DFT results

cadmium tin oxide (Cd2SnO4) (Pbam, No. 55) by r2SCAN => bulk modulus 156 GPa
SrTeO4 (Pbcn, No. 60), temperature: 300 by HSE06 => lattice thermal conductivity in its best direction at 300 K by the Boltzmann equation in HSE06 4.61 W/(m K), mean lattice thermal conductivity with one isotope of each element at 300 K by the Boltzmann equation in HSE06 3.45 W/(m K), share of the heat-carrying phonons' scattering that is by four-phonon collisions at 300 K by the Boltzmann equation in HSE06 5.0 %, free path beyond which half of the heat is carried at 300 K by the Boltzmann equation in HSE06 31.8 nm, lattice thermal conductivity along a at 300 K by the Boltzmann equation in HSE06 3.39 W/(m K), lattice thermal conductivity along b at 300 K by the Boltzmann equation in HSE06 2.24 W/(m K)
Ti5Mo3 intermetallic (C2/m, No. 12) by r2SCAN+rVV10 => density 6.82 g/cm³, energy above competing phases 42 meV/atom, cohesive energy 5.37 eV/atom, states at Fermi level 1.07 per eV per atom
Fe3Ir4 (I4/mmm), (105) surface by r2SCAN => surface energy 2.57 J/m²
sigma-Nb2Rh by r2SCAN => shear modulus 87 GPa, Young's modulus 232 GPa
(102)-oriented Be2SnSiSb4 surface (I-4, No. 82) by r2SCAN => surface energy 0.75 J/m²
Ti3C2As (P6_3/mmc, No. 194) by anisotropic Eliashberg theory in r2SCAN => superconducting temperature by anisotropic Eliashberg theory in r2SCAN, with any correction for spin-orbit coupling 13.8 K
(001)-oriented Cu2CdSiSe4 surface (I-42m, No. 121) by r2SCAN => surface energy 0.30 J/m²
zircon-type BiVO4 by r2SCAN => formation energy -2.12 eV per atom
U2Co3Ge (P63/mmc) by r2SCAN => density 13.80 g/cm³, energy above competing phases -17 meV/atom, cohesive energy 5.10 eV/atom, states at Fermi level 0.99 per eV per atom
Si by PBEsol, with the gap widened to HSE06's => electronic permittivity with the gap widened to HSE06's 11.6, static permittivity with the gap widened to HSE06's 11.6
praseodymium palladium hydride (PrPdH4) (Cmcm, No. 63) by HSE06 (remark: 4f levels left out) => theoretical band gap 0.00 eV
monoclinic ScOF (P2_1/c, No. 14) by DD-r2SCANH => theoretical band gap 7.87 eV
zirconium tin oxide (ZrSnO3) (R-3c, No. 167) by r2SCAN => formation energy -2.54 eV per atom
mercury zinc tin antimonide (HgZnSn2Sb4) (I-4, No. 82) by r2SCAN+rVV10 => volume 32.6 Å³ per atom
magnesium cadmium selenide (Mg2CdSe3) (Cmc2_1, No. 36) by r2SCANh => theoretical band gap 3.11 eV